1. near-interfacial V_O defect with one F atom added, a-SiO2 on a-InGaZnO4, 3.1 Å into the a-InGaZnO4 from interface 2: r²SCAN (remark: one site in one model; a lower structure may be missing; not checked against measurements) energy required to remove the F atom to a free atom, with the Fermi level at the VBM of amorphous InGaZnO4 4.26 eV, energy released on binding a free F atom, with the Fermi level at mid-gap of amorphous InGaZnO4 5.01 eV
2. reaction MoF5(NCO)(g) + e⁻ → MoF4(NCO)⁺(g) + F(g) + 2e⁻: r2SCAN-D4//ωB97X-D3(BJ) (remark: not checked against measurements) thermochemical reaction threshold ΔE(0 K) 13.05 eV
3. amorphous In-Ga-Zn oxide (In:Ga:Zn = 3:1:1), O atom (of those within 4 Å) whose 1s level changes most at an O vacancy (charge +2): r2SCAN with half a core hole (remark: such values missed their lab check; a learned potential made the glass; some sites aren't minima in HSE06; some sites include a lasting rearrangement of the glass) shift of the intensity-weighted mean energy of the oxygen K-edge absorption from the same atom's defect-free value, averaged across 16 sites -0.08 eV, lowest value over 16 sites of the oxygen K-edge X-ray absorption centroid shift, referenced to the same atom without the defect -0.39 eV, shift in the centre of gravity of the O K-edge absorption with respect to the same atom in the absence of the defect, maximum across 16 sites 0.19 eV, SD (1σ) of the shift in O K-edge XANES centroid energy over 16 sites 0.18 eV, O K-edge absorption centroid shift relative to the same atom without the defect, averaged over the 3 sites coordinated by 2 In and 1 Ga -0.11 eV, shift of the centroid of the O K-edge absorption (relative to the same atom without the defect, mean over the 3 sites where it's bonded to 3 In) -0.26 eV
4. gaseous Co(NH2)2, name: diamidocobalt: ωB97X-D3(BJ) center-to-ligand Co-N separation 1.824 Å, bond angle ∠(N–Co–N) 180 °